Calculated properties

With the study of a defect (r2SCAN, against HSE06's band edges, with one trapped carrier's self-interaction removed), we obtain for a H$_\text{i}$ center in Nb$_2$O$_7$Zr (No. 15) a defect formation enthalpy at mid-gap E$_F$ under the growth conditions most favourable to the defect of -0.40 eV.
With the study of a defect (r2SCAN, against HSE06's band edges), we obtain for a P$_\text{S}$ center in Ba$_6$CdCu$_5$Ge$_4$Li$_5$S$_{24}$Si$_2$ (No. 1) a defect formation enthalpy at mid-gap E$_F$ under the growth conditions most favourable to the defect of 1.05 eV and an acceptor-related emission peak energy of 1.49 eV.
With the study of a defect (r2SCAN, against HSE06's band edges), we obtain for a H$_\text{i}$ center in BaNb$_2$O$_4$ (No. 19) a defect formation enthalpy at mid-gap E$_F$ under the growth conditions most favourable to the defect of 0.67 eV.
Calculations on interstitial H in Mg3Zn3Te3Se2S (P3m1) with the study of a defect (r2SCAN, against HSE06's band edges) yield a defect formation enthalpy at mid-gap E$_F$ under the growth conditions most favourable to the defect of 1.25 eV.
Calculations on a Vac$_\text{Na}$ center in GeHfNa$_2$O$_5$ (No. 36) with the study of a defect (r2SCAN+rVV10, against HSE06's band edges, with one trapped carrier's self-interaction removed) yield a defect formation enthalpy at mid-gap E$_F$ under the growth conditions most favourable to the defect of 0.44 eV.
With the study of a defect (r2SCAN, against HSE06's band edges, with one trapped carrier's self-interaction removed), we obtain for interstitial Na in BeGaSiBN4 (I-4) a defect formation enthalpy at mid-gap E$_F$ under the growth conditions most favourable to the defect of 7.15 eV and a formation energy of interstitial Na at mid-gap, referenced to elemental Na of 7.01 eV.
With the study of a defect (r2SCAN+rVV10, against HSE06's band edges), we obtain for a P$_\text{S}$ center in LaS$_2$Tl (No. 166) a defect formation enthalpy at mid-gap E$_F$ under the growth conditions most favourable to the defect of 0.81 eV.
With the study of a defect (r2SCAN, against HSE06's band edges), we obtain for a H$_\text{i}$ center in ordered Cd$_{0.5}$Zn$_{0.5}$Te (No. 33) a defect formation enthalpy at mid-gap E$_F$ under the growth conditions most favourable to the defect of 2.04 eV.
Calculations on Sb on Te's site in In7Te10 (R32) with the study of a defect (r2SCAN+rVV10, against HSE06's band edges) yield a defect formation enthalpy at mid-gap E$_F$ under the growth conditions most favourable to the defect of 0.61 eV.
Calculations on a H$_\text{i}$ center in ordered SnTe$_{0.5}$S$_{0.5}$ (No. 11) with the study of a defect (r2SCAN+rVV10, against HSE06's band edges) yield a defect formation enthalpy at mid-gap E$_F$ under the growth conditions most favourable to the defect of 1.59 eV.
Calculations on a Cl$_\text{i}$ center in NbO$_4$Y (No. 13) with the study of a defect (r2SCAN, against HSE06's band edges) yield a defect formation enthalpy at mid-gap E$_F$ under the growth conditions most favourable to the defect of 5.46 eV and a formation energy of interstitial Cl at mid-gap, referenced to elemental Cl of 4.26 eV.
Calculations on a Zn$_\text{In}$ center in AsIn$_7$P$_6$ (No. 36) with the study of a defect (r2SCAN+rVV10, against HSE06's band edges) yield a defect formation enthalpy at mid-gap E$_F$ under the growth conditions most favourable to the defect of 0.22 eV.
Calculations on a H$_\text{i}$ center in BeSc$_2$Te$_4$ (No. 62) with the study of a defect (r2SCAN+rVV10, against HSE06's band edges) yield a defect formation enthalpy at mid-gap E$_F$ under the growth conditions most favourable to the defect of 1.54 eV.
Calculations on a Na$_\text{Sr}$ center in HgS$_2$Sr (No. 58) with the study of a defect (r2SCAN, against HSE06's band edges) yield a defect formation enthalpy at mid-gap E$_F$ under the growth conditions most favourable to the defect of 0.16 eV.
Calculations on a H$_\text{i}$ center in ordered Hg$_{0.25}$Zn$_{0.75}$Se$_{0.75}$S$_{0.25}$ (No. 8) with the study of a defect (r2SCAN+rVV10, against HSE06's band edges) yield a defect formation enthalpy at mid-gap E$_F$ under the growth conditions most favourable to the defect of 1.34 eV.
With the study of a defect (r2SCAN, against HSE06's band edges), we obtain for a Fe$_\text{Al}$ center in Al$_2$S$_5$Sr$_2$ (No. 63) a defect formation enthalpy at mid-gap E$_F$ under the growth conditions most favourable to the defect of 0.15 eV.